Formula  Space group  Case  Functional  Remark  Result
4H-SiC  P6_3mc  vacancy–phosphorus complex (VC–PC), lowest formation energy configuration for each q  DD-r2SCAN  not checked against measurements  relaxation volume for q = +2, EF at the VBM 10.1 Å3; defect relaxation volume in charge state +2 at EF = E_CBM 11.1 Å3; formation energy shift per percent of tensile biaxial (001) strain, q = +2, at EF = EV -287 meV/%; strain derivative of the defect formation energy for uniaxial stress along [100] (tensile strain positive), charge state +2, EF at the VBM, minimum over defect orientations -179 meV/%; upper limit over orientations of the formation energy vs. tensile strain slope, uniaxial stress along [100], charge +2, Fermi energy at the valence band edge -16 meV/%
diamond cubic Si  Fd-3m  Ga on Si's site next to Ga on Si's site, in its lowest form at each charge  r2SCAN  -  relaxation volume for q = -1, EF at the VBM 6.2 Å3; defect relaxation volume in charge state -1 at EF = E_CBM 9.0 Å3; formation energy shift per percent of tensile biaxial (001) strain, q = -1, at EF = EV -47 meV/%; strain derivative of the defect formation energy for uniaxial stress along [110] (tensile strain positive), charge state -1, EF at the VBM, minimum over defect orientations -47 meV/%; upper limit over orientations of the formation energy vs. tensile strain slope, uniaxial stress along [110], charge -1, Fermi energy at the valence band edge 3 meV/%
baddeleyite-type HfO2  -  boron-for-hafnium substitution (BHf), lowest formation energy configuration for each q  r2SCAN  not checked against measurements  relaxation volume for q = -1, EF at the VBM 3.3 Å3; defect relaxation volume in charge state -1 at EF = E_CBM 2.4 Å3; formation energy shift per percent of tensile biaxial (001) strain, q = -1, at EF = EV -9 meV/%; formation energy strain slope, uniaxial tension ∥ [100], q = -1, EF − E_VBM = 0 -95 meV/%